Simulation summary

tetragonal Ag2CdGeS4 (space group I-4) was studied in r²SCAN, where its formation energy from the elements equals -0.44 eV/atom.
monoclinic Hf2Zr2O (space group C2/m) was studied in r²SCAN, where its formation energy from the elements equals -1.20 eV/atom.